DFT results

PBEsol gives the BaGa2Si2 (1 0 0) surface (space group Cmcm) (4.3 Å thin film) a surface formation energy of 0.84 J/m².
MACE-MPA-0 (machine-learned potential) predicts that the (111) surface of L12 Mn3Sb (space group Pm-3m) (4.3 Å film) has a surface formation energy of 1.02 J/m².
SCAN+rVV10 gives the YNbSi (1 0 0) surface (space group P4/nmm) (13.9 Å thin film) (remark: doubtful: it includes the strain energy of another functional's geometry) a surface formation energy of 2.04 J/m².
WC predicts that the Sr2Ca2Bi2S (1 0 0) surface (space group I4/mmm) (12.9 Å thin film) (remark: doubtful: it includes the strain energy of another functional's geometry) has a surface formation energy of 0.69 J/m².
HSE06 gives the ZnIr2Sn2 (11-20) surface (space group P-3m1) (8.7 Å thin film) (remark: doubtful: it includes the strain energy of another functional's geometry) a surface formation energy of 1.23 J/m².
r2SCAN predicts that the α-TiPd (1 0 0) surface (11.3 Å thin film) has a surface formation energy of 1.89 J/m².
PBEsol predicts that the Hg2NbF6 (10-10) surface (space group P-31m) (17.3 Å thin film) has a surface formation energy of 0.16 J/m².
HISS predicts that the Mn3Ga4 (10-11) surface (space group R-3m) (10.6 Å thin film) (remark: doubtful: it includes the strain energy of another functional's geometry) has a surface formation energy of 0.52 J/m².
r2SCAN+SOC gives the Sc3In2Se6 (0 1 0) surface (space group C2/m) (17.3 Å thin film) (remark: doubtful: it includes the strain energy of another functional's geometry) a surface formation energy of 0.74 J/m².
r2SCAN predicts that the CaCd2 (10-10) surface (space group P63/mmc) (15.4 Å thin film) has a surface formation energy of 0.74 J/m².
r2SCAN+rVV10 gives the Ti3Pt2NiSi3 (1 0 0) surface (space group Imm2) (8.1 Å thin film) a surface formation energy of 2.56 J/m².
r2SCAN gives the GaAl4PSb4 (1 0 0) surface (space group Imm2) (6.4 Å thin film) a surface formation energy of 0.68 J/m².
rev-vdW-DF2 gives the YScAl2N4 (11-20) surface (space group R3m) (4.7 Å thin film) (remark: doubtful: it includes the strain energy of another functional's geometry) a surface formation energy of 2.52 J/m².
PBEsol predicts that the Sc4NS (0 1 0) surface (space group C2/m) (5.0 Å thin film) has a surface formation energy of 1.62 J/m².
r2SCAN gives the BaPtPdIn2 (1 0 0) surface (space group P4/nmm) (4.7 Å thin film) a surface formation energy of 0.71 J/m².
r2SCAN+D4 gives the CuBi3O6 (1 1 0) surface (space group P2/m) (6.3 Å thin film) a surface formation energy of 0.48 J/m².
PBEsol gives the CuZn3Ga (1 0 0) surface (space group Cmcm) (4.3 Å thin film) a surface formation energy of 0.95 J/m².
PET-OMat-S (machine-learned potential) gives the (110) surface of Fe2Ir3Zn (space group P4/mmm) (7.6 Å film) a surface formation energy of 2.38 J/m².
r2SCAN gives the MgAlB4 (11-20) surface (space group P6/mmm) (7.6 Å thin film) a surface formation energy of 2.65 J/m².
r2SCAN predicts that the R-Nb2O5 (0 1 0) surface (space group C2/m) (7.6 Å thin film) has a surface formation energy of 0.75 J/m².
LDA predicts that the Pb3S2Se (0 0 1) surface (space group Immm) (12.7 Å thin film) (remark: doubtful: it includes the strain energy of another functional's geometry) has a surface formation energy of 0.55 J/m².
HSE06 predicts that the SrRuAgP (1 0 0) surface (space group P4/nmm) (7.9 Å thin film) (remark: doubtful: it includes the strain energy of another functional's geometry) has a surface formation energy of 1.17 J/m².
HISS+SOC gives the (010) surface of MgCd2Zn2S5 (space group Cm) (7.9 Å film) (remark: doubtful: it includes the strain energy of another functional's geometry) a surface formation energy of 0.49 J/m².
PET-OMat-S (machine-learned potential) gives the Ti2NbAl5 (1 0 0) surface (space group I4/mmm) (3.9 Å thin film) a surface formation energy of 1.62 J/m².
HSE06 gives the CrRh5 (10-10) surface (space group P-62m) (8.0 Å thin film) (remark: doubtful: it includes the strain energy of another functional's geometry) a surface formation energy of 2.69 J/m².
MS1 predicts that the YScPd (0 0 1) surface (space group Pnma) (4.2 Å thin film) (remark: doubtful: it includes the strain energy of another functional's geometry) has a surface formation energy of 1.03 J/m².
PET-MAD-S 1.6 (machine-learned potential) gives the TiAgZnIn (1 1 0) surface (space group P4mm) (4.2 Å thin film) a surface formation energy of 1.19 J/m².
PBEsol gives the Ni4S (0 0 1) surface (space group P-421c) (7.5 Å thin film) a surface formation energy of 2.17 J/m².
r2SCAN+rVV10 gives the Sr3Cu2Ge3 (0 1 0) surface (space group Cmcm) (11.4 Å thin film) (remark: doubtful: it includes the strain energy of another functional's geometry) a surface formation energy of 0.90 J/m².
SevenNet-0 (machine-learned potential) gives the SnPtO4 (1 0 0) surface (space group Cmmm) (16.3 Å thin film) a surface formation energy of 0.87 J/m².
r2SCAN gives the Mg4Ag5Zn (1 1 0) surface (space group P4/mmm) (9.2 Å thin film) a surface formation energy of 0.93 J/m².
r2SCAN predicts that the (110) surface of WCr3 (space group Fm-3m) (8.2 Å film) has a surface formation energy of 3.49 J/m².